Calculated properties

Formula  Symmetry  System  Functional  Remark  Result  experimental value
Na-In compound NaIn₃  No. 221  -  r2SCAN+D3(BJ)  doubtful  density of electronic states g(E) within roughly 0.2 eV on either side of the Fermi level 0.462 states/eV per atom; average electron speed at the Fermi level 10.60 10⁵ m/s  -
Rh-Co-Al compound Rh₃Co₂Al₅  No. 12  -  DFT-PBE  -  unit-cell parameter a 12.50 Å; unit cell dimension b 4.168 Å; lattice constant c 5.117 Å; density 7.272 g/cm^3; nearest-neighbor distance averaged over all atoms 2.513 Å; cell angle beta (conventional cell) 105.9 °  -
chromium fluoride CrF₂  No. 14  -1.2% biaxial strain in the (100) plane  r2SCAN0  -  maximum atom-resolved spin moment 3.788 μ_B  unstrained CrF2 (distorted rutile, P21/c): ordered moment 4 μB (for Cr)
tetragonal ZrO₂  -  -  DFT (LDA)  -  formation energy per atom -3.88 eV per atom  ZrO2 (monoclinic, P21/c): formation enthalpy -258.5 kcal/mol (298 K)
MoTi₃Si₂C₆  No. 5  -1% biaxial strain in the (001) plane  DFT-r2SCAN  -  mean atomic volume 12.0 Å3/atom  -
tetragonal PbTiO3  P4mm  +2% biaxial strain in the (110) plane, other dimensions held  DFT-PBE  doubtful: it relaxed to a cell whose proportions differ from the given one's by over 8%  electron effective mass 1.07 m0  -
PbSiCSn  P3m1  at 2 GPa  rev-vdW-DF2  -  unit-cell parameter a 3.282 Å; lattice constant c 17.43 Å; density 7.476 g/cm^3; nearest-neighbor distance averaged over all atoms 2.364 Å; shortest Si–neighbor distance in the first coordination shell 1.828 Å; maximum distance from Si to its first-shell neighbors 1.978 Å  -
titanium tungsten nickel silicide Ti₂WNiSi₄  No. 6  +2.4% biaxial strain in the (001) plane  DFT-PBE  -  density of electronic states g(E) within roughly 0.2 eV on either side of the Fermi level 0.534 states/eV per atom  -
ruthenium lead tantalum oxide RuPb₂TaO₆  No. 225  -  DFT-r2SCAN  -  density of electronic states g(E) within roughly 0.2 eV on either side of the Fermi level 0.309 states/eV per atom; spin polarisation in the vicinity of the Fermi level -99.78 %; maximum atom-resolved spin moment 0.802 μ_B  -
SrCo2As2  I4/mmm  -  MS2  -  density of electronic states g(E) within roughly 0.2 eV on either side of the Fermi level 0.532 states/eV per atom; spin polarisation in the vicinity of the Fermi level 21.65 %; maximum atom-resolved spin moment 0.653 μ_B  -
palladium nickel telluride PdNiTe₄  No. 10  -  LDA (VWN)  -  calculated band-gap energy 0.00 eV  -
CrMoCN  P3m1  +2% biaxial strain in the (0001) plane, other dimensions held  DFT-PBEsol  -  magnetic moment per atom 0.19 μB/atom  -
TiMo2WS8  P3m1  -  PBE+D3(BJ)  -  density of electronic states g(E) within roughly 0.4 eV on either side of the Fermi level 0.131 states/eV per atom  -
tetragonal WO₃  No. 130  -  DFT-HSE06  -  calculated band-gap energy 2.14 eV  WO3 (P21/c): band gap 2.8 eV (approximate)
GaP  P-6m2  -  rev-vdW-DF2  -  bulk modulus 41 GPa  GaP (cubic, F-43m): bulk modulus 89 GPa
Ag-Cu-Sn compound Ag₂CuSn  No. 11  -1.5% biaxial strain in the (010) plane  DFT-r2SCAN  -  unit-cell parameter a 4.836 Å; unit cell dimension b 4.643 Å; lattice constant c 6.092 Å; density 9.662 g/cm^3; nearest-neighbor distance averaged over all atoms 2.743 Å; shortest Sn–neighbor distance in the first coordination shell 2.682 Å  -